DFT results

B-V2O5 (C2/c), holes by HSE06 + SOC -> thermopower S with 1e+18 carriers/cm³ at 300 K 629 μV/K, thermopower S with 1e+19 carriers/cm³ at 300 K 431 μV/K, thermopower S with 1e+20 carriers/cm³ at 300 K 238 μV/K, thermopower S with 1e+21 carriers/cm³ at 300 K 79 μV/K